DFT results

Crystal	Symmetry	Functional	Remark	Result
FeCo3Pt2	P4/mmm	r²SCAN	-	largest atomic moment 2.97 μB; magnetisation 1.46 T; size of the spin polarisation at Fermi level 56 %; lead of parallel spins over the best other order 43 meV per magnetic atom
Sr11Ta3O18	P-3	r²SCAN	-	largest atomic moment 0.22 μB; magnetisation 0.00 T
Rh15Ni48Y	P-6m2, no. 187	r²SCAN	-	largest atomic moment 0.95 μB; magnetisation 0.81 T; size of the spin polarisation at Fermi level 79 %; lead of parallel spins over the best other order 31 meV per magnetic atom
W8Cr7BeSr16O48	I4/m, no. 87	r2SCAN+U	-	largest atomic moment 2.38 μB; magnetisation 0.10 T; lead of parallel spins over the best other order -78 meV per magnetic atom
MnSrTeO6	P312, no. 149	r²SCAN	-	largest atomic moment 2.50 μB; magnetisation 0.00 T; lead of parallel spins over the best other order -3 meV per magnetic atom
LuFeB2	Pnma	r²SCAN	-	largest atomic moment 1.89 μB; magnetisation 0.00 T; size of the spin polarisation at Fermi level 0.00 %; lead of parallel spins over the best other order -6 meV per magnetic atom
CsCa4Ta4VO16	P21/c	r²SCAN	-	largest atomic moment 1.41 μB; magnetisation 0.00 T; lead of parallel spins over the best other order -13 meV per magnetic atom
Sr3Pu2O7	Cmc21	r2SCAN+rVV10	the magnetic order is undecided	largest atomic moment 3.54 μB; magnetisation 0.48 T; lead of parallel spins over the best other order 0.0 meV per magnetic atom
Co2Fe39WSi12As4	Cmm2, no. 35	r²SCAN	the magnetic order is undecided	largest atomic moment 2.90 μB; magnetisation 1.50 T; size of the spin polarisation at Fermi level 33 %; lead of parallel spins over the best other order 0.0 meV per magnetic atom
ReW6MnSe16	Amm2, no. 38	r2SCAN+rVV10	the magnetic order is undecided	largest atomic moment 3.12 μB; magnetisation 0.05 T; size of the spin polarisation at Fermi level 99 %; lead of parallel spins over the best other order 0.0 meV per magnetic atom
GdCsO2	P63/mmc, no. 194	r2SCANh	-	largest atomic moment 6.90 μB; magnetisation 0.00 T; lead of parallel spins over the best other order -3 meV per magnetic atom
Gd7Ti5O20	Pmc21	r²SCAN	the magnetic order is undecided	largest atomic moment 6.86 μB; magnetisation 0.00 T; lead of parallel spins over the best other order -3 meV per magnetic atom
kagome SnCo	-	r²SCAN	-	largest atomic moment 1.13 μB; magnetisation 0.00 T; size of the spin polarisation at Fermi level 0.00 %; lead of parallel spins over the best other order -32 meV per magnetic atom
Zr8MnZnCa6O24	R3, no. 146	r²SCAN	-	largest atomic moment 4.17 μB; magnetisation 0.00 T; lead of parallel spins over the best other order -1 meV per magnetic atom
Pt6Zr3ScY6	P312, no. 149	r²SCAN	the magnetic order is undecided	largest atomic moment 0.26 μB; magnetisation 0.00 T; size of the spin polarisation at Fermi level 0.00 %; lead of parallel spins over the best other order -3 meV per magnetic atom
Pd7AgO12	P2/m, no. 10	r²SCAN	the magnetic order is undecided	largest atomic moment 0.19 μB; magnetisation 0.03 T; size of the spin polarisation at Fermi level 23 %; lead of parallel spins over the best other order 0.0 meV per magnetic atom
SnMn3Sb2	P63/mmc, no. 194	r²SCAN	-	largest atomic moment 3.92 μB; magnetisation 0.98 T; size of the spin polarisation at Fermi level 26 %; lead of parallel spins over the best other order 46 meV per magnetic atom
Mo3P4O14	P-1, no. 2	r2SCAN+U	the magnetic order is undecided	largest atomic moment 2.44 μB; magnetisation 0.09 T; lead of parallel spins over the best other order -4 meV per magnetic atom
MnBa2O3	Pnma, no. 62	r2SCAN+U	-	largest atomic moment 3.94 μB; magnetisation 0.00 T; lead of parallel spins over the best other order -27.3 meV per magnetic atom
MoSc3O7	C2221, no. 20	r2SCAN+U	the magnetic order is undecided	largest atomic moment 0.51 μB; magnetisation 0.09 T; lead of parallel spins over the best other order 0.0 meV per magnetic atom
ZnCoLa2B	P4/nmm, no. 129	r2SCAN+rVV10	the magnetic order is undecided	largest atomic moment 0.13 μB; magnetisation 0.02 T; size of the spin polarisation at Fermi level 3 %
MoSnO4	I41md, no. 109	SCAN	-	largest atomic moment 1.12 μB; magnetisation 0.33 T; size of the spin polarisation at Fermi level 100 %; lead of parallel spins over the best other order 18 meV per magnetic atom
Au3Pd2Ba8	C2/m, no. 12	r2SCAN+rVV10	the magnetic order is undecided	largest atomic moment 0.02 μB; magnetisation 0.02 T; size of the spin polarisation at Fermi level 17 %
W3Nb6CsSi18N36	P-6m2, no. 187	r²SCAN	the magnetic order is undecided	largest atomic moment 0.21 μB; magnetisation 0.01 T; size of the spin polarisation at Fermi level 62 %
W7TaMnSr7O32	P1, no. 1	r2SCAN+U+rVV10	the magnetic order is undecided	largest atomic moment 3.36 μB; magnetisation 0.07 T; lead of parallel spins over the best other order 0.0 meV per magnetic atom
half-Heusler BiPtMn	-	r2SCAN+rVV10	-	largest atomic moment 4.22 μB; magnetisation 0.77 T; size of the spin polarisation at Fermi level 24 %; lead of parallel spins over the best other order 98 meV per magnetic atom
Zr3YK5Se8	P3m1, no. 156	r2SCAN+rVV10	the magnetic order is undecided	largest atomic moment 0.26 μB; magnetisation 0.03 T; size of the spin polarisation at Fermi level 25 %; lead of parallel spins over the best other order 0.0 meV per magnetic atom
La4Ca7Ge6	C2/m, no. 12	r²SCAN	the magnetic order is undecided	largest atomic moment 0.26 μB; magnetisation 0.00 T; size of the spin polarisation at Fermi level 0.00 %; lead of parallel spins over the best other order 0.0 meV per magnetic atom
AlPdF6	P-1, no. 2	r²SCAN	the magnetic order is undecided	largest atomic moment 0.65 μB; magnetisation 0.00 T; lead of parallel spins over the best other order 0.0 meV per magnetic atom
(VO)2(SO4)2·H2O	P-1, no. 2	r2SCAN+U+rVV10	-	largest atomic moment 0.73 μB; magnetisation 0.11 T; lead of parallel spins over the best other order 1 meV per magnetic atom
Ga2Co	P4/mmm, no. 123	r²SCAN	the magnetic order is undecided	largest atomic moment 0.07 μB; magnetisation 0.02 T; size of the spin polarisation at Fermi level 4 %; lead of parallel spins over the best other order 0.0 meV per magnetic atom
Ag3CrF6	R-3c	PBE0	the magnetic order is undecided	largest atomic moment 2.43 μB; magnetisation 0.23 T; lead of parallel spins over the best other order 0.0 meV per magnetic atom